* trigonal ReSe9TeW (space group P3m1): PBE (remark: doubtful: it includes the strain energy of another functional's geometry) ΔHf 0.17 eV per atom